{"compound": "rhombohedral ordered In0.5Al1.5O3", "space_group": "R3, #146", "method": "PBE+D3", "electron effective mass m* [m_0]": 0.35}
{"compound": "SnZnSe2", "space_group": "R3m", "method": "rev-vdW-DF2", "remark": "doubtful", "electron effective mass m* [m_0]": 0.37}